{"formula": "a-InGaZnO4 (6.9 OH/nm²)", "case": "surface Ga atom (bonded to H and 3 O; 1.0 Å below the adsorbate-free surface's top heavy atom) beside reacted B2H6 (split into B2H5 (on O) and H (on Ga)), coverage 0.86 per nm²", "xc": "PBEsol ΔSCF on r²SCAN+rVV10 geometries", "remark": "its lab check passed, but had no case like this; one small patch, and a learned potential made the glass; the surface is metastable, as it has a lower form; its calibration, in a metal, may not carry over; other products may be lower", "core-level Ga 2p3/2 binding energy (from the vacuum level of the adsorbate-free surface, calibrated to one measured line) [eV]": 1121.78}